Computed values

Formula; Case; Functional; Remark; Result
amorphous SiO2 with 4.1 OH per nm²; "reaction O-H* + Al(iBu)3 → O-Al(iBu)2* + isobutane (Al(iBu)3 = triisobutylaluminium) at a full inhibitor layer of (dimethylamino)trimethylsilane (bound by SiMe3(NMe2) + H* → SiC3H9* + C2H7N; 2.8 per nm²), less one molecule per cell,, 1.45 nm² cell, gas at 10 Pa"; transition-state theory on r²SCAN+rVV10; "not checked against measurements; one patch of a glass that a learned potential made; the slab has a lower form; with estimated vibrations"; "Arrhenius activation energy of the reaction from the adsorbed state (250 °C) 0.65 eV; log10 of the prefactor of the reaction from the adsorbed state in s⁻¹ (250 °C) 13.1; log10 of the rate constant of the reaction from the adsorbed state in s⁻¹ (250 °C) 6.8; log10 of the reverse rate constant in s⁻¹ (250 °C) -10.8; Arrhenius activation energy of desorption of the gaseous product (250 °C) 0.28 eV; log10 of the prefactor of desorption of the gaseous product in s⁻¹ (250 °C) 15.3"
Cu (111), bare; "reaction [C2H3O2]* + Ru(PhEt)(Et-chd) → [C2H3O2]Ru(PhEt)* + Et-chd (Ru(PhEt)(Et-chd) = (1-ethyl-1,4-cyclohexadiene)(ethylbenzene)ruthenium) at a full inhibitor layer of acetic acid (bound by AcOH → C2H3O2* + ½ H2; 6.7 per nm²), lateral cell area 1.48 nm², under 10 Pa of gas"; transition-state theory on optB88-vdW//r²SCAN+rVV10; "not checked against measurements; from a constrained structure, not a true saddle; the true top may be higher; with estimated vibrations"; "Arrhenius activation energy of the reaction from the adsorbed state (250 °C) 1.86 eV; log10 of the rate constant of the reaction from the adsorbed state in s⁻¹ (250 °C) -2.0; log10 of the reaction probability per collision (250 °C) -14.7"